Simulation summary

| Crystal | Space group | Functional | Result | lab value |
|---|---|---|---|---|
| MnFeGa | Pnma | DFT (r2SCAN) | crystal density 7.57 g/cm³; energy above the lowest-energy combination of other phases 12 meV per atom; E_coh per atom 3.73 eV/atom; total DOS at the Fermi energy 0.40 per eV per atom | - |
| AlB2-type YB2 | P6/mmm, no. 191 | DFT (r2SCAN) | crystal density 5.04 g/cm³; energy above the lowest-energy combination of other phases -5 meV per atom; E_coh per atom 6.13 eV/atom; total DOS at the Fermi energy 0.28 per eV per atom | density 5.07 g/cm³ (AlB2 type, calculated from lattice constants, X-ray density) |
| MnPO4 | Pnma | r²SCAN+U | crystal density 3.60 g/cm³; energy above the lowest-energy combination of other phases 16 meV per atom | density 3.4 g/cm³ (purpurite) |
| ZnWO4 | P2/c, no. 13 | DFT (r2SCAN) | crystal density 7.91 g/cm³; energy above the lowest-energy combination of other phases -54 meV per atom; E_coh per atom 5.61 eV/atom | density 7.872 g/cm³ (sanmartinite (wolframite type), 298 K, X-ray density, X-ray diffraction) |
| Nb2Se3 | P21/m, no. 11 | DFT (PBEsol) | crystal density 7.19 g/cm³; energy above the lowest-energy combination of other phases 21 meV per atom; total DOS at the Fermi energy 0.41 per eV per atom | density 7.012 g/cm³ (Mo2S3 type, X-ray density, X-ray diffraction) |
| GdNi3 | R-3m | DFT (r2SCAN) | crystal density 9.70 g/cm³; energy above the lowest-energy combination of other phases -4 meV per atom; E_coh per atom 4.82 eV/atom; total DOS at the Fermi energy 0.73 per eV per atom | - |
| V5Se2S6 | C2/m, no. 12 | DFT (r2SCAN) | crystal density 4.23 g/cm³; energy above the lowest-energy combination of other phases 5 meV per atom; E_coh per atom 4.70 eV/atom | - |
| KTm2Cu3Se5 | Cmcm, no. 63 | r²SCAN+rVV10 | crystal density 6.71 g/cm³; energy above the lowest-energy combination of other phases 6 meV per atom | - |